First-principles data

La2MnIr3 [R-3m], 193Ir Mössbauer spectrum by DFT (r2SCAN) => QS(Ir) 4.55 mm/s
La₄SnSb [C2/c, monoclinic] by DFT (r2SCAN) => maximum ρλ over the transport axes 78.6 ×10⁻¹⁶ Ω m²
Zr₃Co₂Ir [Cmmm, orthorhombic] by r2SCAN + SOC => m_orb(Ir) for M ∥ c 0.022 Bohr magnetons, orbital moment of Ir for a-axis magnetisation 0.020 Bohr magnetons
Sn₂As₂Te₅ [P-3m1, trigonal] by r2SCAN + SOC (remark: The undoped crystal's own electrons and holes change the coefficient by 10 μV/K or more up to 10¹⁹ per cm³ at 300 K, up to 10²⁰ at 600 K and up to 10²⁰ at 900 K, and the second set's often at heavier doping and lower temperature too. Those values hang on the gap, and on giving electrons and holes the same relaxation time. r2SCAN usually makes a gap too narrow) => Seebeck coefficient at zero doping and 300 K with 1/τ(E) ∝ DOS(E) 15 μV K⁻¹
Sr₇Y₆F₃₁ [R3, rhombohedral] by hybrid DFT (HSE06) => calculated band gap 1.68 eV
BaCu₅AuP₂ [P4/mmm, tetragonal], 197Au Mössbauer effect by DFT (r2SCAN) => QS(Au) 0.51 mm/s, EFG V_zz (Au) 4.78 ×10²¹ V/m², (V_xx − V_yy)/V_zz at the Au site 0.00
Li₈AuIn₂ [R-3m, rhombohedral] by DFT (r2SCAN) => EFG V_zz (Au) 11.0 ×10²¹ V/m², (V_xx − V_yy)/V_zz at the Au site 0.00, Au quadrupolar coupling magnitude 145 MHz, highest Au NQR frequency 72.7 MHz
hexagonal antiperovskite Ba₃SbN [P6₃/mmc, hexagonal], N-on-Sb antisite (NSb), in the growth that favours it most by r2SCAN+rVV10 with HSE06 band edges => formation energy at the VBM for charge state 0 2.07 eV
TiTa2Pt [P42/mmc] by DFT (r2SCAN) => EFG V_zz (Pt) 5.09 ×10²¹ V/m², (V_xx − V_yy)/V_zz at the Pt site 0.45
Ag₂MgGeO₄ [I-4, tetragonal], substitutional Sb impurity at the Ge site (SbGe), in equilibrium with the phases into which the crystal would decompose by r2SCAN with HSE06 band edges => formation energy at the VBM for charge state +1 0.71 eV, formation energy at the VBM for charge state 0 2.65 eV, formation energy at the VBM for charge state -1 5.25 eV
wolframite-type manganese molybdate [P2/c, monoclinic] by r2SCAN+U => one-dimensional rms displacement of Mn atoms at 298 K 0.082 Å, one-dimensional rms displacement of Mo atoms at 298 K 0.067 Å, one-dimensional rms displacement of O atoms at 298 K 0.085 Å
antiperovskite Cr₃AsN by DFT (r2SCAN) => a* coordinate in CIELAB color space 0.00, b* value 1, chroma C* 1
Ruddlesden–Popper Sr₃Ti₂O₇, substitutional vanadium impurity at the Ti site, in the growth that favours it most by r2SCAN with HSE06 band edges => formation energy at the VBM for charge state +1 -2.34 eV, formation energy at the VBM for charge state 0 -0.02 eV
ZnBeTe₂ [Pmn2₁, orthorhombic] by r2SCAN+rVV10 and r2SCAN => polaron-renormalized hole effective mass 0.41 m₀
Y₄Ru₃Au [P4/mmm, tetragonal] by DFT (r2SCAN) => EFG V_zz (Au) -18.1 ×10²¹ V/m², (V_xx − V_yy)/V_zz at the Au site 0.00, Au quadrupolar coupling magnitude 239 MHz, highest Au NQR frequency 119 MHz
AuTi₃N₂ [P6₃/mmc, hexagonal] by DFT (r2SCAN) => EFG V_zz (Au) -33.1 ×10²¹ V/m², (V_xx − V_yy)/V_zz at the Au site 0.00, Au quadrupolar coupling magnitude 438 MHz, highest Au NQR frequency 219 MHz